formula; method; remark; site-to-site variation (standard deviation) of the reaction energy per H, vacancy (q = 0) filled from H₂ gas to give the filled vacancy (q = 0), Fermi level at CBM [eV]; site-to-site variation (standard deviation) of the reaction energy per H, vacancy (q = +2) filled from H₂ gas to give the filled vacancy (q = 0), Fermi level at CBM [eV]
an O vacancy holding two H in amorphous InGaZnO4 (cooled at 270 K/ps); HSE06 hybrid DFT; "a learned potential made the glass; not checked against measurements"; 0.23; 0.43